DFT results

| Formula | Symmetry | Method | Lowest optical phonon at the zone centre (negative if imaginary) [cm⁻¹] |
|---|---|---|---|
| hexagonal AlScGa | P63/mmc | PET-OMat-S (machine-learned potential) | 55.52 |
| chalcopyrite copper gallium selenide | I-42d | PET-OMat-S+D3(BJ) (machine-learned potential) | 54.51 |